intermediate formed during Al–Sb scission of the AlSb model cluster AlCl2(H2O)-SbH2 by aqueous HCl, 3 further explicit waters, etchant at 1 mol/L, its parts already together, direct path with no adduct; at this point: with the bond whole and no new group other than water on the metal
functional: ωB97M-V/SMD//B3LYP-D4
Al(central)–Sb(leaving) Wiberg index: 0.34
partial charge on the central Al from IAO population analysis: 1.12 e
net atomic charge of the leaving Sb from IAO population analysis: 0.48 e